Calculated properties

1. Ti-doped m-Hf0.25Zr0.75O2 (P21/c), 3.12 cat% Ti, σ = 0, single SQS configuration, Zr24Hf7TiO64: r2SCAN+rVV10 β 99.2 °, cell volume normalized per cation site 34.69 Å3
2. Al/V co-substituted HfO2 (monoclinic, P21/c) with cation fractions of 9.38% and 9.38%, respectively, σ = 0, single SQS configuration, Hf26Al3V3O64: r2SCAN+rVV10 β 98.1 °, cell volume normalized per cation site 33.58 Å3